DFT results

Formula; Case; Functional; Remark; Number of delocalised holes introduced per dopant
InSb (F-43m) with Be replacing 6.25% of the In atoms (9.0×10²⁰ cm⁻³); periodic dopant array, charge state q = 0, cell fixed to the undoped r2SCAN+rVV10 lattice, no SOC; DFT (r2SCAN); not checked against measurements; 1
InAlP2 (P-4m2) with Cd on 12.5% of the In sites (1.4×10²¹ cm⁻³); ordered alloy, periodic array of neutral dopants, at the undoped r2SCAN lattice, no spin-orbit coupling; TASK on r2SCAN geometries; not checked against measurements; 1
P-4m2 phase of GaAlAs2 with beryllium substituted for 3.12% of its gallium atoms (3.4×10²⁰ dopants per cm³); long-range-ordered alloy, regularly spaced neutral dopants, constrained to the pristine r2SCAN cell, no SO coupling; DFT (r2SCAN); not checked against measurements; 1
GaP (F-43m) with Ge on 1.56% of the P sites (3.9×10²⁰ cm⁻³); periodic array of neutral dopants, at the undoped r2SCAN lattice, no spin-orbit coupling; TASK on r2SCAN geometries; "not checked against measurements; one dopant per cell can't show mixed charge states"; 1